Crystal  Case  Theory  Remark  Result
wet-chemical Si-H bond oxidation by aqueous H₂O₂ in a Si(GeH₃)(SiH₃)₂-H cluster representing SiGe  3 extra explicit H2O, [etchant] = 1 M, one-step oxidation, not the lowest path found  r2SCAN-D4/SMD//B3LYP-D4  this method missed its lab check  Gibbs free energy barrier at 25 °C (largest rise from the reactants or any preceding minimum) 100.0 kJ mol⁻¹
the aqueous oxidation of the Si-C bond of Si(OH)F2-CH2SiH3 (a cluster model of SiC or SiCO) by HO2⁻  3 further explicit waters, etchant at 1 mol/L, multistep oxidation  r2SCAN-D4/SMD//B3LYP-D4  this method missed its lab check; B3LYP-D4 and ωB97M-V disagree, so the saddle may be misplaced  Gibbs free energy barrier at 25 °C (largest rise from the reactants or any preceding minimum, including off-path minima) 57.0 kJ mol⁻¹; per-bond log10 TST rate (rate in s⁻¹) for 1 M etchant at T = 25 °C 2.8
aqueous-phase reaction of HF with Si(SiH₃)(OH)₂-SiH₃ (Si cluster model) that breaks the Si-Si bond  microsolvated by 6 extra waters, 1 mol/L etchant, associative route  PBE0-D3(BJ)/SMD//B3LYP-D4  this method missed its lab check; rough, as its top isn't a saddle  Gibbs free energy barrier at 25 °C (largest rise from the reactants or any preceding minimum) 69.2 kJ mol⁻¹; per-bond log10 TST rate (rate in s⁻¹) for 1 M etchant at T = 25 °C 0.7
Ge–H oxidation in Ge(SiH₃)₃–H (SiGe model cluster) by ClO⁻(aq)  concerted oxidation with 3 additional explicit waters, etchant concentration 1 mol L⁻¹  PBE0-D3(BJ)/SMD//B3LYP-D4  this method missed its lab check; B3LYP-D4 and ωB97M-V disagree, so the saddle may be misplaced; only the oxidant's O transfer was searched, and its Cl transfer may be much faster; ωB97M-V's barriers for Ge and SiGe are far above those from measured etch rates  Gibbs free energy barrier at 25 °C (largest rise from the reactants or any preceding minimum) 87.7 kJ mol⁻¹; per-bond log10 TST rate (rate in s⁻¹) for 1 M etchant at T = 25 °C -2.6
oxidation of the Si–H bond in the silicon cluster model SiH(SiH₃)F–H by HO₂⁻ in aqueous solution  3 extra explicit H2O, [etchant] = 1 M, multistep oxidation pathway  LC-ωPBE-D3(BJ)/SMD//B3LYP-D4  this method missed its lab check  Gibbs free energy barrier at 25 °C (largest rise from the reactants or any preceding minimum) 90.4 kJ mol⁻¹; per-bond log10 TST rate (rate in s⁻¹) for 1 M etchant at T = 25 °C -3.0
water-induced Si–O bond scission in aqueous SiH(GeH₃)₂-OH (a molecular model of SiGe)  3 additional explicit water molecules, pure water, associative mechanism  r2SCAN-D4/SMD//B3LYP-D4  this method missed its lab check  Gibbs free energy barrier at 25 °C (largest rise from the reactants or any preceding minimum) 76.9 kJ mol⁻¹; log₁₀(k_TST/s⁻¹) per bond (pure H₂O, 25 °C) -0.7
the aqueous cleavage of the Ge-O bond of Ge(OH)F2-OSiH3 (a cluster model of SiGe's oxide) by F⁻  3 further explicit waters, etchant at 1 mol/L, associative path  PBE0-D3(BJ)/SMD//B3LYP-D4  this method missed its lab check  Gibbs free energy barrier at 25 °C (largest rise from the reactants or any preceding minimum) 39.2 kJ mol⁻¹; per-bond log10 TST rate (rate in s⁻¹) for 1 M etchant at T = 25 °C 5.9
SiH₂(OH)-GeH₃ + HF₂⁻ + NH₄⁺ reaction (aqueous, Si-Ge cleavage, SiGe cluster model)  associative mechanism, 3 additional explicit waters, preformed etchant complex at 1 mol/L  ωB97M-V/SMD//B3LYP-D4  this method missed its lab check; ωB97M-V's barriers for Ge and SiGe are far above those from measured etch rates  Gibbs free energy barrier at 25 °C (largest rise from the reactants or any preceding minimum) 57.3 kJ mol⁻¹; base-10 logarithm of the per-bond Eyring rate in s⁻¹ at 25 °C and a pre-associated etchant concentration of 1 mol L⁻¹ 2.8
the aqueous oxidation of the Ge-Ge bond of Ge(OH)2-Ge on an edge of a ten-atom cage cut from germanium and capped with H, as on a (100) face (a cluster model of germanium) by HO2⁻  3 further explicit waters, etchant at 1 mol/L, multistep oxidation  ωB97M-V/C-PCM//B3LYP-D4  this method missed its lab check; ωB97M-V's barriers for Ge and SiGe are far above those from measured etch rates  Gibbs free energy barrier at 25 °C (largest rise from the reactants or any preceding minimum) 62.5 kJ mol⁻¹; per-bond log10 TST rate (rate in s⁻¹) for 1 M etchant at T = 25 °C 1.9
aqueous cleavage of the Si-Si bond of SiH(NH2)2-SiH3 (a cluster model of silicon-rich nitride) by F⁻  microsolvated by 3 extra waters, 1 mol/L etchant, associative route  LC-ωPBE-D3(BJ)/SMD//B3LYP-D4  this method missed its lab check  Gibbs free energy barrier at 25 °C (largest rise from the reactants or any preceding minimum) 76.8 kJ mol⁻¹; per-bond log10 TST rate (rate in s⁻¹) for 1 M etchant at T = 25 °C -0.7
W–O bond scission in WO₂(OH)-OWO₂OH, a molecular model of WO₃, via acidic hydrolysis with H₃O⁺ in water  hydrolytic pathway, 1 M etchant, 2 added explicit waters  LC-ωPBE-D3(BJ)/SMD//B3LYP-D4  this method missed its lab check; rough, as its top isn't a saddle; the metal has fewer neighbors than in many solids, so may react far more easily than its film; the metal may hold too few waters; ωB97M-V's barriers on metals are below measured ones; forms with a further bridge, which can be much lower, were left out  Gibbs free energy barrier at 25 °C (largest rise from the reactants or any preceding minimum) 28.7 kJ mol⁻¹; per-bond log10 TST rate (rate in s⁻¹) for 1 M etchant at T = 25 °C 7.8
aqueous oxidation of the Si-P bond of SiH2(OH)-PH2 (a cluster model of phosphorus-doped silicon) by H2SO5  nonconcerted oxidation, 3 additional explicit H₂O, 1 M preformed etchant complex  ωB97M-V/SMD//B3LYP-D4  this method missed its lab check; B3LYP-D4 and ωB97M-V disagree, so the saddle may be misplaced  Gibbs free energy barrier at 25 °C (largest rise from the reactants or any preceding minimum) 88.7 kJ mol⁻¹; base-10 logarithm of the per-bond Eyring rate in s⁻¹ at 25 °C and a pre-associated etchant concentration of 1 mol L⁻¹ -2.8
the aqueous oxidation of the Si-H bond of Si(SiH3)F2-H (a cluster model of silicon) by ClO⁻  3 further explicit waters, etchant at 1 mol/L, multistep oxidation  ωB97M-V/SMD//B3LYP-D4  this method missed its lab check; only the oxidant's O transfer was searched, and its Cl transfer may be much faster  Gibbs free energy barrier at 25 °C (largest rise from the reactants or any preceding minimum) 56.8 kJ mol⁻¹; per-bond log10 TST rate (rate in s⁻¹) for 1 M etchant at T = 25 °C 2.8; decimal logarithm of the second-order Eyring rate coefficient per bond in dm³ mol⁻¹ s⁻¹ at 25 °C and infinite dilution 5.7
Si–Si backbond rupture by OH⁻ in an aqueous medium at a Si(111) site modeled as a Si(OH)-Si corner of a Si10 cage with H termination  microsolvated by 3 extra waters, 1 mol/L etchant, associative route  PBE0-D3(BJ)/SMD//B3LYP-D4  this method missed its lab check  Gibbs free energy barrier at 25 °C (largest rise from the reactants or any preceding minimum) 64.9 kJ mol⁻¹; per-bond log10 TST rate (rate in s⁻¹) for 1 M etchant at T = 25 °C 1.4
the aqueous cleavage of the Si-N bond of SiF3-N(SiH3)2 (a cluster model of silicon nitride) by NH2O⁻  3 further explicit waters, etchant at 1 mol/L, associative path  ωB97M-V/SMD//B3LYP-D4  this method missed its lab check; ωB97M-V's Si-N barriers are far below those from measured etch rates  Gibbs free energy barrier at 25 °C (largest rise from the reactants or any preceding minimum) 42.8 kJ mol⁻¹; per-bond log10 TST rate (rate in s⁻¹) for 1 M etchant at T = 25 °C 5.3
silicon–oxygen bond rupture by HF together with a second HF in water for the Si(OSiH₃)(CH₃)₂–OSiH₃ cluster representing a low-k organosilicate  explicit solvation by 3 extra waters, 1 molar etchant in preassociated form, direct channel, not via an adduct  ωB97M-V/C-PCM//B3LYP-D4  this method missed its lab check  Gibbs free energy barrier at 25 °C (largest rise from the reactants or any preceding minimum) 88.9 kJ mol⁻¹; base-10 logarithm of the per-bond Eyring rate in s⁻¹ at 25 °C and a pre-associated etchant concentration of 1 mol L⁻¹ -2.8